First-principles data

formula; case; theory; remark; electron affinity [eV]
GaSbSTe2; sheet; hybrid DFT (HSE06); doubtful; 5.11
CdSnSSe; nanosheet, lattice parameters set to SnGeSSe values; DFT-PBE; -; 3.92
TeI; sheet, -0.75% biaxial strain in its plane; HSE06@PBE; -; 4.29
AsTeCl; nanosheet; DFT-PBEsol; -; 4.19
germanium monoselenide; nanosheet; DFT (LDA); doubtful; 3.72
tungsten(IV) selenide; nanosheet, lattice parameters set to WS2 values; DFT-PBEsol; -; 3.58
cadmium(II) oxide; nanosheet; PBE+D3(BJ); -; 3.88
BiScSe2Te; nanosheet; DFT (LDA); doubtful; 4.06
InGaS2; sheet, +1% uniaxial strain along a shortest lattice vector; PBE0@PBE; -; 3.88
BiSb3S6; sheet; DFT-PBE; doubtful; 5.13
BiSnSbSe4; nanosheet; hybrid DFT (HSE06); doubtful; 4.92
GeBiSbS4; nanosheet; LAK; doubtful; 5.57
HfSeO; sheet; rSCAN; doubtful; 2.41
GeS; sheet; rVV10; doubtful: it relaxed to a cell whose proportions differ from the given one's by over 8%; 3.47
BiGe2SbS5; nanosheet, ε_biax = +0.75% in plane; DFT-PBE; doubtful; 5.09
BiSbS3; nanosheet; DFT-PBEsol; doubtful; 5.27
GaSBr; nanosheet; PW91; -; 5.00
gallium(II) telluride; nanosheet, ε_biax = +1% in plane; DFT-PBEsol; -; 3.62
SnSSe; nanosheet; DFT-PBE; doubtful; 5.67
BiSbI6; nanosheet, -1% uniaxial strain along the shortest lattice vector; hybrid DFT (HSE06); -; 3.92
HfZrS4 (hafnium zirconium sulfide); nanosheet, lattice parameters set to HfTiS4 values; DFT-PBE; -; 5.39
antimony tritelluride; nanosheet, ε_biax = -1% in plane; DFT (r2SCAN); -; 4.05
TiSSe; nanosheet, lattice parameters set to SnSSe values; DFT-PBEsol; doubtful; 5.51
Pb2SSe; nanosheet; revTPSS; doubtful; 2.99
ZrNBr; sheet, -2% biaxial strain in its plane; hybrid DFT (HSE06); -; 4.10
tin(IV) sulfide; nanosheet; DFT-PBE; -; 5.37
InSb3Te6; sheet; WC; doubtful; 4.67
HfZrSe2Te2; sheet, +1.5% biaxial strain in its plane; DFT-PBE; -; 4.87
CdI2; sheet; DFT (LDA); -; 4.30
MnTiCl6 (manganese titanium chloride); nanosheet, ε_biax = +1.2% in plane; DFT-PBE; -; 5.55
Ga2In2SSe3; nanosheet, ε_biax = +1.2% in plane; DFT-PBE; doubtful; 4.71
tin(II) sulfide; nanosheet, ε_biax = -0.75% in plane; HSE03; -; 2.96